We ran hybrid DFT (HSE06) on Sr2AlTaN4 [I-4, #82] and found that its volume per atom is 15.6 A^3/atom.

When MgCuGa2 [P4_2/mnm, #136] is calculated with r²SCAN, from the optical spectrum, the free-carrier plasma energy is 6.21 eV.

We ran DFT (r2SCAN) on MgBeSiO4 [Cmcm, #63] and found that its static dielectric constant is 7.2.

When AlSi4C4N [Pmn21] is calculated with DFT (r2SCAN), the ΔE_f is -0.54 eV atom⁻¹.